non-crystalline InGaZnO₄ formed by cooling at 3 kelvin per picosecond, O atom (bonded to 1 In, 2 Ga and 1 Zn; 3.75 Å from the defect) at interstitial H (charge -1; as a hydroxyl; nearest metals In at 2.3 Å, Ga at 2.5 Å, In at 2.5 Å, Ga at 2.8 Å and Zn at 3.0 Å) / r2SCAN (remark: not checked against measurements; a learned potential made the glass; metals trap two of the electrons, and in HSE06 such forms are almost never as stable as charge +1; without the cell's charged background, about 0.2 eV higher per unit of positive charge; with the core hole its sign may differ) / initial-state ΔBE(O 1s) vs. the O mean in the defect-free film 0.56 eV / initial-state contribution to the O 1s binding energy shift, referenced to the same atom with no defect present 0.12 eV
α-cristobalite SiO2(101) with 4.9 single silanols per nm², etch step (*NH)3SiF + HCl(g) → (*NH)2SiClF + *NH2 (HCl breaking the Si-N back bond; NH in place of three of the site's O neighbours), 1.63 nm² cell / r²SCAN+rVV10 (remark: this method missed its lab check on barriers; a higher saddle may lie on the way; the saddle covers only a later part of the step; the saddle covers only part of the step) / activation energy of the reverse reaction, measured from an intermediate 0.23 eV
the reaction Ru(dmbd)(CO)3* + O* → Ru(CO)3* + CH3C(CH2)C(CH3)CH2O* on Ru(10-15), dmbd: 2,3-dimethylbutadiene / rev-vdW-DF2 (remark: this method puts whole depositions too far uphill) / reaction energy with each species adsorbed separately -0.41 eV
gas-phase dissociation SiH2(NCMe)⁺ → SiH(NCMe)⁺ + H, NCMe: acetonitrile / ωB97M-V//ωB97X-D3(BJ) (remark: not checked against measurements) / energy change on dissociation at 0 K 2.44 eV
elemental silicon, point defect Cl_Si, charge state +1, free-carrier scattering neglected, defect concentration 1 × 10²⁰ cm⁻³ / r²SCAN + T-matrix and Boltzmann transport (remark: this method missed its lab check on dopants that give free carriers; rough, as its electronic state depends on the k-points; rough, as an atom is too loosely held to be harmonic; its structure depends on the supercell's size) / phonon thermal conductivity at 300 K with mean free paths limited to 20 nm by boundary scattering 12.7 W/m·K / phonon thermal conductivity at 300 K with mean free paths limited to 100 nm by boundary scattering 22.6 W/m·K / phonon thermal conductivity at 300 K with mean free paths limited to 1000 nm by boundary scattering 31.6 W/m·K
bare Mo(110) surface, ordered monolayer of the carboxylic acid C13H23F3O2 (R-COOH → RCOO* + ½ H2, R = 12,12,12-trifluorododecyl), 3.58 molecules/nm², 1 per cell / optB88-vdW on rev-vdW-DF2 geometries (remark: this kind of calculation missed its lab check; such changes were mostly too negative; noisy by about 0.05 eV; a carboxylate has bent over, and binds through its carbon too) / ΔWF upon coating 0.07 eV
rock-salt TiN in Fm-3m, In on Ti's site / RPBE (remark: not checked against measurements) / principal value of the isotropic elastic dipole tensor, P (positive = expansive) 12.3 eV
a Si dangling bond (backed by two Ge and one Si) with B in place of the Si near the interface of HfO2/SiO2 on Si0.75Ge0.25(001) strained to Si, 0.6 Å into the Si0.75Ge0.25 from interface 4, the lower (001) face of Si0.75Ge0.25 against SiO2 / r2SCAN (remark: one site in one model; shallow levels aren't counted) / stable charge state at the VBM of Si₀.₇₅Ge₀.₂₅ 0.00 e / stable charge state for the Fermi level at the Si₀.₇₅Ge₀.₂₅ conduction band minimum -1 e
CHCCCH₂CHC* + O* → CHCCCHCHC* + OH* step on the (211) surface of Rh / rev-vdW-DF2 / transition-state C–H bond length for the bond being broken 1.31 angstrom / length of the forming H-O bond in the transition state 1.38 angstrom / imaginary frequency of the transition state (magnitude, rigid slab) 1288 1/cm / net Bader charge on the adsorbate in the activated complex -1.32 e / zero-point energy correction to the forward activation energy -0.14 eV
cubic wolfram in Im3̄m, point defect Cᵢ, CH₄ and H₂ partial pressures of 1 bar each, compound formation neglected / r²SCAN+rVV10 on rescaled r²SCAN geometries (remark: the same calculation in r2SCAN missed its lab check on heats of solution) / log10 of the carbon solubility (atoms per host atom) at 100 °C -33.6 / log10 of the carbon solubility (atoms per host atom) at 400 °C -16.1 / log10 of the carbon solubility (atoms per host atom) at 800 °C -7.8
Sc in P63/mmc, I1 stacking fault on (0001) / r2SCAN (remark: rough) / expansion normal to the fault plane 0.05 angstrom
chlorinated monoclinic HfO2(-111), with 2.3 terminal Cl and 6.9 bridging Cl per nm², recoil ejection of Cl from the surface, kick 25° from the outward normal at a random open azimuth to the Cl atom, which has 1 Cl-Hf bond to the surface and is outermost, 1.31 nm² cell at 0 K, one trajectory after a recoil of 6.091 eV / r²SCAN molecular dynamics (remark: the fragment may still share charge with the slab where its flight was stopped) / Cl rise (t = 10.93 fs) 0.55 angstrom / Cl rise (t = 21.52 fs) 1.03 angstrom / Cl rise (t = 35.42 fs) 1.57 angstrom / Cl rise (t = 48.72 fs) 2.02 angstrom / Cl rise (t = 65.76 fs) 2.53 angstrom / Cl rise (t = 83.97 fs) 3.02 angstrom
a 2-atom Ru cluster on bare tetragonal W2N(001), of the β-Mo2N type, lowest form found, unreacted with the surface / r²SCAN+rVV10 (remark: this method missed its lab check; rests on an intact structure that is metastable against reacting with the surface; the slab's magnetism may be an artefact; the surface is metastable, as it has a lower form) / energy per atom to break the cluster up completely into isolated adatoms on the surface -0.10 eV / adatom detachment energy (one atom, final state an isolated adatom) -0.20 eV / excess energy per atom relative to the bulk metal 1.15 eV / average energy per atom needed to remove all atoms of the cluster from the surface to vacuum as free atoms 5.52 eV
beta-Si3N4 in P63/m, interstitial O, charge +1, spin 1/2, about C1 symmetry, nucleus: N with 1 O at 1.30 Å and 2 Si at 1.80 Å, with the most spin / HSE06 / a_iso(¹⁴N) 28.5 MHz / ¹⁴N anisotropic hyperfine constant b (A∥ = a + 2b) 33.0 MHz / ¹⁴N quadrupole coupling constant e²qQ/h 4.37 MHz / quadrupolar asymmetry parameter ηQ 0.79 / integrated spin magnetization in the atom's Voronoi volume 0.580 electrons / net s-electron spin within the atom's projector augmented-wave sphere 0.017 electrons
a 3-atom Ru cluster on monolayer 1T-PtSe2, unreacted with the surface / r²SCAN+rVV10 (remark: this method missed its lab check; rests on an intact structure that is metastable against reacting with the surface; the flat form isn't level) / energy of the heaped or upright form less the flat-lying form 0.17 eV
a-Al₂O₃ with an OH site density of 7.2 sites/nm², reaction CHO2* + H2 → HCOOH + H* at a full inhibitor layer of HCOOH (bound by HCOOH + OH* → CHO2* + H2O; 4.5 per nm²), 1.11 nm² slab cell, gas phase at 10 Pa / transition-state theory on optB88-vdW//r²SCAN+rVV10 (remark: r2SCAN+rVV10 missed its lab check on layers' densities and losses; one patch of a glass that a learned potential made; the loss may only thin the layer; the slab has a lower form) / log10 of the site-normalised net rate (s⁻¹) at 150 °C, parallel reactions not considered -19.8 / log10 of the site-normalised net rate (s⁻¹) at 250 °C, parallel reactions not considered -14.6 / log10 of the site-normalised net rate (s⁻¹) at 350 °C, parallel reactions not considered -11.0 / log10 of the site-normalised net rate (s⁻¹) at 450 °C, parallel reactions not considered -8.5
GaAs(110), with one OH on each top Ga and one H on each top As, etch step *Ga + *AsH2 + HCl(g) → *Ga-Cl + AsH3(g) (HCl turning AsH2 into AsH3; once the site has reacted with 1 HCl), surface unit cell of 1.35 nm² / r²SCAN+rVV10 (remark: not checked against measurements; a barrierless path may exist; a higher saddle may lie on the way; a lower path may exist; a surface atom is also pulled from its site; the saddle covers only a later part of the step; the saddle covers only part of the step; the surface is metastable, as it has a lower form) / barrier for the reverse step, starting from the adsorbed products 0.12 eV
OH-covered 4H-SiC (0001) face (one OH per topmost silicon atom), N atom (in C8H25HfN4; bonded to 2 C and Hf; accepting an H bond from O; one of 2 alike) of reacted Hf(NMe2)4 (turned into C8H25HfN4 (with H from the slab, on O)), 1.02 nm⁻² coverage / HSE06 ΔSCF on r²SCAN+rVV10 geometries (remark: not checked against measurements; an idealized termination; other products may be lower) / N 1s BE shift from N attached to 2 C and one Hf in TDMAHf vapor -0.16 eV
the reaction SiF3* → SiF2* + F* on Ni-terminated δ-Ni2Si(100) (axes b < a < c) / r²SCAN+rVV10//rev-vdW-DF2 (remark: the same calculation in rev-vdW-DF2 missed its lab check) / forward activation barrier from the adsorbed reactant 1.05 eV
tetragonal ZnPd₅P in P4/mmm / PBEsol (remark: not checked against measurements) / a-axis ρ₀λ figure of merit in the constant-mean-free-path approximation 16.4 ×10⁻¹⁶ Ω m² / ρ₀λ product along c (constant mean free path approximation) 11.6 ×10⁻¹⁶ Ω m² / (ρ₀λ)_avg, average over transport directions, constant mean free path 14.4 ×10⁻¹⁶ Ω m²
clean NiAl(110), surface Ni atom (bonded to 6 Al and 4 Ni, and to Al of the adsorbate; 0.2 Å below the adsorbate-free surface's top heavy atom) beside intact adsorbed AlCl3, 1.08 nm⁻² coverage / r²SCAN+rVV10 / length of the shortest nickel–aluminum bond 2.39 angstrom / maximum Ni–Al bond length 2.51 angstrom / shortest Ni–Ni bond 2.75 angstrom / longest Ni-Ni bond distance 2.90 angstrom / Ni–Al bond length to the adsorbate 2.32 angstrom
tetragonal Ga₃Rh in P4₂/mnm, crystal structure from r2SCAN / HSE06 + Boltzmann transport with a constant mean free path (remark: not checked against measurements) / [ρ(B) − ρ(0)]/ρ(0) (orbital, B ⊥ J, mean of three axes, Bλ = 100 T nm) 2.4 % / [ρ(B) − ρ(0)]/ρ(0) (orbital, B ⊥ J, mean of three axes, Bλ = 1000 T nm) 94 % / ordinary (orbital) longitudinal magnetoresistance averaged over three axes at a field–mean-free-path product of 100 T nm 0.97 % / ordinary (orbital) longitudinal magnetoresistance averaged over three axes at a field–mean-free-path product of 1000 T nm 22 %
Heusler Pd2ScAl in Fm-3m / PBEsol (remark: not checked against measurements; the phonons aren't converged; the lattice has imaginary phonons at 295 K in one or more functionals) / ρ₀ × λ, isotropic constant electron mean free path 9.61 ×10⁻¹⁶ Ω m²
tetragonal (P42/nmc) Hf0.5Zr0.5O2 with Ga on 6.25% of the cation sites and compensating vacancies on 1.56% of the O sites, clamped to the polar phase's (111) plane at -1% biaxial strain, in its own lowest orientation, one quasi-random Hf15Zr15Ga2O63 cell / r2SCAN (remark: the same calculation in r2SCAN+rVV10 missed its lab check; the tetragonal cell is distorted, and is tetragonal only on average) / εr^S (static, mean) 38.8 / static permittivity normal to the film at fixed strain, with its fourfold axis at about 55° to the film's normal 36.7 / smallest principal component of the clamped static dielectric tensor 19.0 / intermediate principal static κ at fixed strain 41.9 / largest principal static dielectric constant at fixed strain 55.6
gas-phase formation of Ti(SiHCl₂)Cl₃ and HCl from TiCl₄ and SiH₂Cl₂ by silylation / r²SCAN-D4//ωB97X-D3(BJ) (remark: not checked against measurements) / activation enthalpy at 298 K relative to the separated reactants on the singlet surface 182.5 kJ/mol
cubic gold in Fm3̄m, Hf substituting for Au at the unstable stacking fault for 1/6[112̄] slip on (111) / r2SCAN / Bader charge of Hf at the site nearest the fault plane 2.00 e / nearest-neighbor distance of Hf on the site nearest the fault plane 2.837 angstrom / QTAIM charge of Hf at a site remote from the fault 1.99 e / Hf nearest-neighbour distance far from the fault plane 2.893 angstrom / relaxation volume far from the fault 2.6 Å3
loss of one Cl atom from adsorbed SiCl2CH3 to the surface, forming SiClCH3* and Cl*, on Si-terminated TaSi2(10-12) / rev-vdW-DF2 (remark: not checked against measurements) / reaction energy with each species adsorbed separately -0.30 eV
gas-phase dissociative ionization e⁻ + TeMe → Te⁺ + CH3 + 2 e⁻ / PBE0-D3(BJ)//ωB97X-D3(BJ) (remark: not checked against measurements) / thermodynamic threshold (T = 0 K) 11.28 eV
a shorted capacitor of polar (Pca21) Hf0.5Zr0.5O2 (001) between Rh(001) electrodes, 8 cation planes thick, ordered alloy, fcc Rh strained to fit the film, abrupt single-domain model, polarization counted from cubic fluorite, at the interface that the polarization points toward / r²SCAN+rVV10 (remark: not checked against measurements; the electrode is strained by up to 6.2%; an electrode reconstructed) / interplanar distance from the film's interfacial cation layer to the nearest electrode plane 2.38 angstrom / buckling of the first electrode layer 0.09 angstrom / electrode Bader charge (half nearest the interface) -1.99 e/nm² / mean Bader charge on the outermost oxygen atoms of the film -1.20 e / maximum height of the film's O atoms above its outermost cation plane 0.29 angstrom
monoclinic osmium disilicide in C2/m, crystal structure from r²SCAN, cell edges b, c, a in order of increasing length / r²SCAN + SOC + Boltzmann transport with a constant mean free path (remark: not checked against measurements; it has a gap, or nearly one, in some functional, so may be no metal) / [ρ(B) − ρ(0)]/ρ(0) (orbital, B ⊥ J, mean of three axes, Bλ = 100 T nm) 2.0 % / [ρ(B) − ρ(0)]/ρ(0) (orbital, B ⊥ J, mean of three axes, Bλ = 1000 T nm) 110 % / ordinary (orbital) longitudinal magnetoresistance averaged over three axes at a field–mean-free-path product of 100 T nm 0.63 % / ordinary (orbital) longitudinal magnetoresistance averaged over three axes at a field–mean-free-path product of 1000 T nm 12 %
N vacancy near the interface of a Si₃N₄ layer on the polar faces of Al₀.₂₅Ga₀.₇₅N, a-Si₃N₄/Al₀.₂₅Ga₀.₇₅N(0001̄) N-face, interface 2, 2.3 Å into the a-Si₃N₄, site bonded to 3 Si / HSE06 (remark: one site in one model; a nearby site is lower; a lower state of another sort isn't counted; the defect moves or rebonds away from this site; not converged with the cell's size; this method missed its lab check) / effective electron correlation energy, U_eff, of the defect in charge state 0 -0.71 eV / effective electron correlation energy, U_eff, of the defect in charge state -1 3.17 eV
Zn single atom + V_Se(top) in free-standing GaSe monolayer / r²SCAN+rVV10 (remark: not checked against measurements; a trap on the path costs more to leave; from below, a trap on the path costs more to leave) / energy barrier for penetration through the sheet from above, measured from the landing site 1.16 eV / penetration barrier from below, relative to the landing site 1.01 eV